DFT results

| formula | system | method | integrated spin density summed over all O sites [electrons] | integrated spin density summed over all Se sites [electrons] | integrated spin density summed over all Zr sites [electrons] |
|---|---|---|---|---|---|
| monoclinic ZrO₂ | selenium atom occupying an oxygen lattice site, defect charge -1, S = 1/2, O position (3 × Zr, d_avg = 2.09 Å), ~C1 point symmetry | PBEsol on HSE06 geometries | 0.30 | 0.01 | 0.69 |